DFT results

DFT-r2SCAN run on (0 0 1)-oriented CaTi2O4-type MgAl2O4 surface, top layer O, then Al, from the bulk band edges finished: electron affinity χ = 1.30 eV
DFT-r2SCAN run on uranium arsenide (UAs2) in P4/nmm, tetragonal, (0 0 1) surface plane, top layer As, then U finished: work function = 4.94 eV
r2SCAN+rVV10 run on YPSe3S in P-1, (010) surface, ending in half a plane of S over Y finished: calculated band gap at the surface = 1.51 eV
r2SCAN with HSE06 band edges run on Sr2CaBN3 in P4/mmm, tetragonal, lithium substituting for calcium (Li_Ca) finished: (+2/+3) CTL above the VBM = 0.53 eV, (+2/+3) CTL below the CBM = 1.17 eV
r2SCAN with HSE06 band edges run on InTa(PO4)2(SO4) in Cc, monoclinic, chlorine substituting for oxygen (Cl_O), 4a site, fractional coordinates 0.44, 0.45, 0.36, growth limit where the defect forms most readily finished: defect formation energy E^f for a mid-gap Fermi level = 1.32 eV
DFT-HSE06 run on zinc beryllium sulfide (Zn3BeS4) in I-42m, tetragonal, nitrogen substituting for sulfur (N_S) finished: (-1/+1) CTL above the VBM = 0.63 eV, (-1/+1) CTL below the CBM = 3.37 eV
DFT-r2SCAN run on Sr-Ir-In compound Sr3Ir4In4 in I-43m, cubic, (1 1 0) surface plane, top layer a half layer of Sr, then In finished: Sr surface-atom displacement along the outward normal, referenced to the slab center = -0.10 Å
r2SCAN with HSE06 band edges run on hexagonal La2O3, silver substituting for lanthanum (Ag_La) (remark: further charges may be stable) finished: zero-phonon line (ZPL) for electron capture at q = 0 = 3.38 eV, Franck-Condon shift d_FC for capture of an electron by a center of charge 0 = 1.25 eV, average phonon energy ⟨ħω⟩ for electron trapping at a defect of charge 0 = 63 meV, lower bound on the Huang–Rhys factor S for electron capture in charge state 0 = 20.0, classical barrier for nonradiative electron capture in the 0 charge state = 0.91 eV, PL peak position for radiative electron capture by the 0 charge state = 2.13 eV
DFT-r2SCAN run on titanium iridium silicide (TiIrSi) in Pnma, orthorhombic, (2 1 0) surface plane, top layer Si, then Ti finished: Si surface-atom displacement along the outward normal, referenced to the slab center = 0.01 Å
DFT-HSE06 run on PbAlO(BO3) in Pnma, orthorhombic, (1 0 1) surface plane, top layer O, then B, Pb, 2 O, Pb and O, from the bulk band edges finished: E_vac − E_VBM = 7.23 eV
r2SCAN+rVV10 run on lead selenide (Pb2Se5) in P1, triclinic, (1 0 0) surface plane, top layer 2 Se, then Se finished: work function = 5.47 eV
r2SCAN with HSE06 band edges run on monoclinic HfO2, interstitial nitrogen atom (N_i) (remark: further charges may be stable) finished: (+2/+3) CTL above the VBM = 0.79 eV, (+2/+3) CTL below the CBM = 4.90 eV, (+1/+2) CTL above the VBM = 1.79 eV, (+1/+2) CTL below the CBM = 3.89 eV, (0/+1) CTL above the VBM = 2.36 eV, (0/+1) CTL below the CBM = 3.32 eV
r2SCAN with HSE06 band edges run on CaTiSiO5 in C2/c, N on O's site, site 8f at 0.1 0.21 0.62 (remark: further charges may be stable) finished: (+2/+3) CTL above the VBM = 1.17 eV, (+2/+3) CTL below the CBM = 3.52 eV, (-1/+2) CTL above the VBM = 2.04 eV, (-1/+2) CTL below the CBM = 2.65 eV
r2SCAN+U run on barium manganese oxide (Ba2MnO3) in C2/c, monoclinic finished: heat of formation = -2.60 eV atom⁻¹
DFT-r2SCAN run on Ta3Ru5B2 in P4/mbm, (110) surface, ending in half a plane of Ru over Ta2Ru2B2 finished: work function = 4.15 eV
DFT-r2SCAN run on (1 0 1)-oriented La2C2Cl surface in C2/c, monoclinic, top layer La, then C2Cl finished: mean of the two principal surface stresses (tension positive) = 0.9 N/m
r2SCAN with HSE06 band edges run on Sr5Ge2N6 in C2/c, monoclinic, lanthanum substituting for strontium (La_Sr), Wyckoff site 8f, x = 0.16, y = 0.41, z = 0.72 finished: (0/+1) CTL above the VBM = 2.50 eV, (0/+1) CTL below the CBM = 0.01 eV
r2SCAN+U run on tungsten oxide (W17O47) in P2/m, monoclinic finished: magnetization M = 0.03 μ_B/atom
DFT-r2SCAN run on Ta2N in P-31m, dilute O solute on N's site (remark: with a chemical potential of -3.08 eV for the replaced atom) finished: enthalpy of solution from the pure element = -3.40 eV
r2SCAN with HSE06 band edges run on Cu2CdGeTe2S2 in C2, monoclinic, magnesium substituting for copper (Mg_Cu), growth conditions giving the lowest defect formation energy finished: formation energy in the +1 charge state with the Fermi level at the valence band maximum = 0.30 eV, formation energy in the 0 charge state with the Fermi level at the valence band maximum = 1.34 eV, formation energy in the -1 charge state with the Fermi level at the valence band maximum = 2.89 eV
DD-RSH-CAM run on barium aluminum arsenide (Ba3Al3As5) in R-3c, rhombohedral, vacant arsenic site (Vac_As), at (0.63, 0, 0.25) on a 18e lattice site (remark: further charges may be stable) finished: (+1/+3) CTL above the VBM = 0.21 eV, (+1/+3) CTL below the CBM = 1.89 eV, (0/+1) CTL above the VBM = 1.52 eV, (0/+1) CTL below the CBM = 0.57 eV, (-1/0) CTL above the VBM = 1.63 eV, (-1/0) CTL below the CBM = 0.46 eV
DFT-HSE06 run on orthorhombic SrHfO3 in Pnma, orthorhombic, chlorine substituting for oxygen (Cl_O), on the 4c site with fractional coordinates (0.48, 0.25, 0.57) finished: (0/+1) CTL above the VBM = 5.85 eV, (0/+1) CTL below the CBM = 0.01 eV
DFT-r2SCAN run on β-Mn3Al9Si, neutral vacant aluminum site (Vac_Al), 12k position, fractional coordinates 0.2, 0.41, 0.56, Al-rich chemical potentials finished: formation energy of the unrelaxed defect = 1.49 eV, change in total magnetization = 0.4 Bohr magnetons
r2SCAN with HSE06 band edges run on Li2Mg2(SO4)3 in Pbcn, orthorhombic, lithium on the magnesium site (Li_Mg), growth conditions giving the lowest defect formation energy (remark: further charges may be stable) finished: defect formation energy E^f for a mid-gap Fermi level = -0.85 eV